Simulation summary

* AlGaB₂N₄ (space group Amm2, #38), +2% [001] uniaxial strain, lateral dimensions fixed: r²SCAN hole effective mass mh* harmonically averaged over directions 0.614 mₑ, total energy per atom referenced to zero strain 5.245 meV per atom, uniaxial tensile stress (negative in compression) 10.46 GPa
* YScAlN₃ (space group Imm2, #44): WC hole effective mass mh* harmonically averaged over directions 0.417 mₑ
* WMo₃S₆Se₂ (space group Cm, #8), at 3 gigapascals: PBE+D3(BJ) hole effective mass mh* harmonically averaged over directions 0.661 mₑ
* Mo₂STe₃ (space group Imm2, #44), +1% (010) biaxial strain: rev-vdW-DF2 hole effective mass mh* harmonically averaged over directions 1.430 mₑ, total energy per atom referenced to zero strain 2.339 meV per atom, direction-averaged in-plane stress σip (positive for tension) 1.650 GPa
* Pb₂ZrSnO₆ (space group Fm3̄m, #225): PBEsol (remark: doubtful) hole effective mass mh* harmonically averaged over directions 0.770 mₑ
* SiF4, sheet: PBE (remark: doubtful) hole effective mass mh* harmonically averaged over directions 4.705 mₑ
* orthorhombic Ta₃N₅, -1.6% (001) biaxial strain: PBE hole effective mass mh* harmonically averaged over directions 0.537 mₑ, total energy per atom referenced to zero strain 10.55 meV per atom, direction-averaged in-plane stress σip (positive for tension) -8.101 GPa
* AlN, 2D form: PBEsol+D3(BJ) hole effective mass mh* harmonically averaged over directions 1.464 mₑ